First-principles data

| formula | case | functional | remark | result |
|---|---|---|---|---|
| hydroxylated α-Al2O3(0001), with 5.1 terminal OH and 5.1 bridging OH per nm² | O atom (bonded to H and C; accepting an H bond from O, donating an H bond to O) of intact adsorbed acetic acid, coverage 0.73 per nm² | HSE06 ΔSCF on r2SCAN+rVV10 geometries | a bond of the surface opens | O 1s BE (vs. E_vac of the adsorbate-free surface, one-point calibration to experiment) 540.05 eV; ΔBE(O 1s) vs. the substrate peak 3.56 eV |
| hydroxylated (111)-oriented MgO slab with 13.1 bridged OH groups per nm² | surface O atom (bonded to W of the adsorbate; accepting an H bond from O; 2.6 Å above the adsorbate-free surface's top heavy atom) beside reacted WF6 (split into F5OW (with O from the slab, with no bond to the surface) and F (on Mg)), areal coverage of 1.09 per square nanometer | PBEsol ΔSCF on r2SCAN+rVV10 geometries | its lab check passed, but had no case like this; other products may be lower | O 1s BE (vs. E_vac of the adsorbate-free surface, one-point calibration to experiment) 534.30 eV; ΔBE(O 1s) vs. the substrate peak 1.93 eV |
| hydroxylated (010) face of beta-Ga2O3 bearing 5.8 terminal and 5.8 bridging OH groups per square nanometer | O atom (in C2H6GaO; bonded to C and Ga, and to Ga of the surface; accepting an H bond from O) of the adsorbed product of the step O-GaMe2* + N2O → O-GaMe(OMe)* + N2 (earlier: GaMe3 binds at O-H and loses Me as CH4), areal coverage of 0.73 per square nanometer | PBEsol ΔSCF on r2SCAN+rVV10 geometries | its lab check passed, but had no case like this; the product may have lower forms | O 1s BE (vs. E_vac of the adsorbate-free surface, one-point calibration to experiment) 537.16 eV; ΔBE(O 1s) vs. the substrate peak 1.38 eV |
| monoclinic HfO2(010) sandwiched between Mo(110) electrodes with 5.6 additional O atoms/nm² | O atom (bonded to 3 Hf at 2.09 to 2.16 Å and 1 Ti at 2.32 Å; bonded to the added Ti; 4.3 Å into the monoclinic HfO2(010) from the electrode's outer plane) at Ti on Hf's site (3.2 Å into the monoclinic HfO2(010) from the electrode's outer plane) in a stack | PBEsol ΔSCF on r2SCAN geometries | atoms' shifts narrowly missed their lab check; one small model of the interface; the oxide's binding energies are probably too high | Fermi-level-referenced O 1s binding energy (calibrated with one measured line) 530.98 eV |
| (0001)-oriented hexagonal La2O3 with a hydroxylated surface carrying 10.0 OH sites per nm² | surface O atom (bonded to O and 5 La; 3.5 Å below the adsorbate-free surface's top heavy atom) beside reacted ClF3 (split into ClF2 (on La) and F (on La)), areal coverage of 0.83 per square nanometer | HSE06 ΔSCF on r2SCAN+rVV10 geometries | its lab check passed, but had no case like this; one of several forms of this termination; the surface is metastable, as it has a lower form; other products may be lower; a little less sure, as it converged slowly | O 1s BE (vs. E_vac of the adsorbate-free surface, one-point calibration to experiment) 535.16 eV |
| (-111)-oriented monoclinic ZrO2 after surface hydroxylation (4.5 × 10¹⁴ OH/cm² in bridging sites) | surface O atom (bonded to H and Zr; accepting an H bond from S; 0.4 Å above the adsorbate-free surface's top heavy atom) beside intact adsorbed BuSH, areal coverage of 0.75 per square nanometer | r2SCAN ΔSCF on r2SCAN+rVV10 geometries | its lab check passed, but had no case like this; at best metastable, as a reacted form is lower; a bond of the surface opens | O 1s BE (vs. E_vac of the adsorbate-free surface, one-point calibration to experiment) 535.62 eV; ΔBE(O 1s) vs. the substrate peak 0.96 eV; ΔBE_initial(O 1s) vs. substrate peak 0.01 eV; screening component of the substrate-referenced oxygen 1s binding-energy shift 0.95 eV |
| α-cristobalite SiO2(101) with 4.9 single silanols per nm² | O atom (in a molecule with no bond to the surface; bonded to B and C; accepting an H bond from O; one of 3 alike) of intact adsorbed B(OEt)3, coverage 0.61 per nm² | r2SCAN ΔSCF on r2SCAN+rVV10 geometries | its lab check passed, but had no case like this | O 1s BE (vs. E_vac of the adsorbate-free surface, one-point calibration to experiment) 538.80 eV; ΔBE(O 1s) vs. the substrate peak 0.83 eV; ΔBE_initial(O 1s) vs. substrate peak 0.78 eV; screening component of the substrate-referenced oxygen 1s binding-energy shift 0.05 eV |
| surface-hydroxylated m-HfO2(-111) (2.3 OH_t and 2.3 OH_br per nm²) | surface O atom (bonded to 3 Hf, and to Mo of the adsorbate; 1.2 Å below the adsorbate-free surface's top heavy atom) beside intact adsorbed Mo(NtBu)2(NMe2)2, areal coverage of 0.57 per square nanometer | r2SCAN ΔSCF on r2SCAN+rVV10 geometries | its lab check passed, but had no case like this | O 1s BE (vs. E_vac of the adsorbate-free surface, one-point calibration to experiment) 534.69 eV; ΔBE(O 1s) vs. the substrate peak -0.51 eV; ΔBE_initial(O 1s) vs. substrate peak -0.34 eV; screening component of the substrate-referenced oxygen 1s binding-energy shift -0.17 eV |
| bare wurtzite ZnO(10-10) | surface O atom (bonded to 2 Zn, and to Cl of the adsorbate; level with the adsorbate-free surface's top heavy atom) beside reacted ClF3 (split into ClF2 (on O and Zn) and F (on Zn)), coverage 0.75 per nm² | HSE06 ΔSCF on r2SCAN+rVV10 geometries | its lab check passed, but had no case like this; other products may be lower; less sure, as electrons probably drifted into a level that the hole pulls down | O 1s BE (vs. E_vac of the adsorbate-free surface, one-point calibration to experiment) 538.76 eV; ΔBE(O 1s) vs. the substrate peak 3.39 eV |
| metal-insulator-metal stack (amorphous Al2O3, W(110) electrodes, O excess of 6.2 atoms/nm²) | O atom (bonded to 3 Al at 1.70 to 1.86 Å; 2.7 Å from the defect's centre; 3.3 Å into the amorphous Al2O3 from the electrode's outer plane) at interstitial O (1.4 Å outside the electrode's outer plane) in a stack | LAK ΔSCF on r2SCAN geometries | atoms' shifts narrowly missed their lab check; one small model of the interface; the stack has a lower, rebuilt form; the oxide's binding energies are probably too high | Fermi-level-referenced O 1s binding energy (calibrated with one measured line) 531.78 eV |
| hydroxyl-covered anatase TiO2(001) with a terminal OH density of 4.7 × 10¹⁴ cm⁻² | surface O atom (bonded to 2 Ti, and to Si of the adsorbate; 0.7 Å below the adsorbate-free surface's top heavy atom) beside intact adsorbed SiHCl3, areal coverage of 0.78 per square nanometer | r2SCAN ΔSCF on r2SCAN+rVV10 geometries | its lab check passed, but had no case like this; the real surface's full reconstruction is left out | O 1s BE (vs. E_vac of the adsorbate-free surface, one-point calibration to experiment) 536.84 eV; ΔBE(O 1s) vs. the substrate peak 1.18 eV; ΔBE_initial(O 1s) vs. substrate peak 0.37 eV; screening component of the substrate-referenced oxygen 1s binding-energy shift 0.81 eV |
| adsorbate-free W(110) | O atom (in C5H13O2Si; bonded to C and Si, and to W of the surface; one of 2 alike) of reacted Si(nPr)(OMe)3 (split into C5H13O2Si (on W) and CH3O (on W)), areal coverage of 0.67 per square nanometer | r2SCAN ΔSCF on r2SCAN+rVV10 geometries | its lab check passed, but had no case like this; other products may be lower | O 1s core-level binding energy relative to EF (calibrated against one experimental peak) 532.42 eV |
| O/TiN(111) (1 ML in bulk-continuation N sites, 1/3 of the O present as OH) | surface O atom (bonded to 3 Ti, and to Si of the adsorbate; 0.2 Å above the adsorbate-free surface's top heavy atom) beside the adsorbed product of the step O-H* + Si2Cl6 → O-Si(SiCl3)Cl2* + HCl (SiCl3 = trichlorosilyl), areal coverage of 1.08 per square nanometer | RPBE ΔSCF on r2SCAN+rVV10 geometries | its lab check passed, but had no case like this; an idealized termination; the product may have lower forms | O 1s core-level binding energy relative to EF (calibrated against one experimental peak) 532.04 eV |
| (OH + H)/Si0.5Ge0.5(100) (Si–OH and Ge–H on each dimer, alternate sides of the row) | surface O atom (bonded to H, and to Si of the adsorbate; donating an H bond to O; 0.2 Å above the adsorbate-free surface's top heavy atom) beside reacted SiHMe3 (split into C3H10OSi (with OH from the slab, with no bond to the surface) and H (on Si)), areal coverage of 0.82 per square nanometer | HSE06 ΔSCF on r2SCAN+rVV10 geometries | its lab check passed, but had no case like this; one random arrangement of the alloy; other products may be lower | O 1s BE (vs. E_vac of the adsorbate-free surface, one-point calibration to experiment) 535.92 eV |
| amorphous InGaZnO4 bearing 6.9 OH groups per square nanometer | surface O atom (bonded to Zn and Ga, and to Si of the adsorbate; 0.5 Å below the adsorbate-free surface's top heavy atom) beside intact adsorbed SiH2(NEt2)2, areal coverage of 0.43 per square nanometer | PBEsol ΔSCF on r2SCAN+rVV10 geometries | its lab check passed, but had no case like this; one small patch, and a learned potential made the glass; the surface is metastable, as it has a lower form; at best metastable, as a reacted form is lower; a bond of the surface opens | O 1s BE (vs. E_vac of the adsorbate-free surface, one-point calibration to experiment) 535.53 eV; ΔBE(O 1s) vs. the substrate peak 0.89 eV |
| clean (111) surface of Cu2O | O atom (bonded to H and C; donating an H bond to O) of intact adsorbed acetic acid, areal coverage of 0.81 per square nanometer | HSE06 ΔSCF on r2SCAN+rVV10 geometries | its lab check passed, but had no case like this; another termination may be more stable; the surface is metastable, as it has a lower form; includes a rearrangement of the slab; less sure, as electrons probably drifted into a level that the hole pulls down | O 1s BE (vs. E_vac of the adsorbate-free surface, one-point calibration to experiment) 538.66 eV; ΔBE(O 1s) vs. the substrate peak 2.99 eV |
| adsorbate-free Ir(111) | O atom (in C5O5W; bonded to C; O-C 1.14 Å; one of 3 alike) of the adsorbed product of the step W(CO)6 → W(CO)5* + CO*, areal coverage of 0.98 per square nanometer | RPBE ΔSCF on r2SCAN+rVV10 geometries | its lab check passed, but had no case like this; the product may have lower forms | O 1s core-level binding energy relative to EF (calibrated against one experimental peak) 532.06 eV |
| p(2×2)-O/Pt(111) (0.25 ML, fcc hollow) | O atom (in C8H10O2Ru; bonded to C; the lower in binding energy of 2 such) of the adsorbed product of the step Ru(dmbd)(CO)3 → Ru(dmbd)(CO)2* + CO* (dmbd = 2,3-dimethylbutadiene), areal coverage of 0.94 per square nanometer | r2SCAN ΔSCF on r2SCAN+rVV10 geometries | its lab check passed, but had no case like this; the program warned about the relaxation's electronic state; the product may have lower forms | O 1s core-level binding energy relative to EF (calibrated against one experimental peak) 531.00 eV |
| adsorbate-free Cu(111) | O atom (bonded to H and O, and to Cu of the surface) of intact adsorbed HO2, areal coverage of 1.14 per square nanometer | r2SCAN ΔSCF on r2SCAN+rVV10 geometries | at best metastable, as a reacted form is lower | O 1s core-level binding energy relative to EF (calibrated against one experimental peak) 531.93 eV |
| Ru(0001)-(2×2) with 0.25 ML of O in hcp sites | surface O atom (bonded to 3 Ru, and to Ga of the adsorbate; 0.1 Å above the adsorbate-free surface's top heavy atom) beside intact adsorbed GaCl3, areal coverage of 0.99 per square nanometer | r2SCAN ΔSCF on r2SCAN+rVV10 geometries | its lab check passed, but had no case like this; at best metastable, as a reacted form is lower | O 1s core-level binding energy relative to EF (calibrated against one experimental peak) 530.78 eV |